Computed values

WSiC2 [#186] by GGA-PBEsol → density of states within about 0.4 eV of the Fermi level 0.452 states/eV per atom
LiCdPtSn [F-43m], neutral Pt vacancy, 32-atom cell by LDA → density of states within about 0.4 eV of the Fermi level 0.260 states/eV per atom
Mg3ZnIn2 [#189], neutral interstitial B atom, 36-atom cell by GGA-PBE → density of states within about 0.4 eV of the Fermi level 0.401 states/eV per atom
C15 ZrMn2 [#227] by LDA → density of states within about 0.4 eV of the Fermi level 1.190 states/eV per atom, spin polarisation near the Fermi level 29.37 %, largest spin moment on one atom 0.904 μB
Co2PtTiAl4 [#38] by r²SCAN → density of states within about 0.4 eV of the Fermi level 0.611 states/eV per atom
LaAl2Ge2 [#164] by LAK → density of states within about 0.4 eV of the Fermi level 0.339 states/eV per atom
Sc2Pt3Si2 [#55] by r²SCAN → density of states within about 0.4 eV of the Fermi level 0.203 states/eV per atom
CuO [P42/mmc], N substituting for O, 1 in 16 by SCAN → density of states within about 0.4 eV of the Fermi level 0.527 states/eV per atom
Re2WO9 [#164] by LDA → density of states within about 0.4 eV of the Fermi level 0.184 states/eV per atom, energy of mixing from ReO3 and WO3 in the Pm-3m structure -4.397 meV/atom
Ba2Sr2BiSb [Imm2] by GGA-PBEsol → density of states within about 0.4 eV of the Fermi level 0.506 states/eV per atom, energy of mixing from Ba4BiSb and Sr4BiSb in the I4mm structure 15.99 meV/atom
normal spinel NiAl2O4 by GGA-PBE (remark: doubtful) → density of states within about 0.4 eV of the Fermi level 0.414 states/eV per atom, spin polarisation near the Fermi level -99.96 %
C16 Al2Cu, Cu-site Ag, 1 in 8 by rVV10 → density of states within about 0.4 eV of the Fermi level 0.346 states/eV per atom
TiVSi4 [P21/m], Cr substituting for V, 1 in 4 by r²SCAN → density of states within about 0.4 eV of the Fermi level 0.423 states/eV per atom
Sn3Si5 [#160], Si-site P (site 4 of 5), under +1.6% of biaxial strain in the (0001) plane, 1 in 20 by GGA-PBEsol → density of states within about 0.4 eV of the Fermi level 0.111 states/eV per atom
Hf8Al3Ge [#89], Al-site In (site 2 of 3), 1 in 6 by revPBE → density of states within about 0.4 eV of the Fermi level 0.799 states/eV per atom
NiCuAl3 [P3m1] by GGA-PBE → density of states within about 0.4 eV of the Fermi level 0.209 states/eV per atom
Fe3AlH [Pm-3m] by WC → density of states within about 0.4 eV of the Fermi level 0.761 states/eV per atom, spin polarisation near the Fermi level -62.88 %, largest spin moment on one atom 2.091 μB
C14 ScMn2 by GGA-PBEsol → density of states within about 0.4 eV of the Fermi level 1.161 states/eV per atom
Hf5GaSn3 [#193], Hf-site Ti (8-fold site), 1 in 20 by GGA-PBE → density of states within about 0.4 eV of the Fermi level 0.559 states/eV per atom
V4SnGe3H4 [#187] by GGA-PBE → density of states within about 0.4 eV of the Fermi level 0.527 states/eV per atom, energy of mixing from VSnH and VGeH in the P-6m2 structure 23.59 meV/atom
HfTiGe2Si2 [#22] by rev-vdW-DF2 → density of states within about 0.4 eV of the Fermi level 0.359 states/eV per atom
SrGaAl [#187], neutral Al self-interstitial, 24-atom cell by GGA-PBEsol → density of states within about 0.4 eV of the Fermi level 0.490 states/eV per atom
V [Im-3m], neutral V interstitial, 32-atom cell by GGA-PBE → density of states within about 0.4 eV of the Fermi level 1.327 states/eV per atom
ZrTi3Si8 [#38], Si-site Ge (next to 2 Si and 4 Ti), 4.17% Ge by r²SCAN → density of states within about 0.4 eV of the Fermi level 0.268 states/eV per atom